Simulation summary

gaseous CdMe, name: methylcadmium; ωB97M-V//ωB97X-D3(BJ); Cd 5s share of the orbital emptied by vertical ionization 53 %; C 2p share of the orbital emptied by vertical ionization 29 %; C 2s share of the orbital emptied by vertical ionization 4 %; share of the orbital emptied by vertical ionization that lies outside the free atoms' occupied shells 13 %; root-mean-square radius of the orbital emptied by vertical ionization 2.0 Å
gaseous CdBr, name: cadmium monobromide; ωB97M-V//ωB97X-D3(BJ); Cd 5s share of the orbital emptied by vertical ionization 63 %; Br 4p share of the orbital emptied by vertical ionization 26 %; share of the orbital emptied by vertical ionization that lies outside the free atoms' occupied shells 10 %; root-mean-square radius of the orbital emptied by vertical ionization 2.0 Å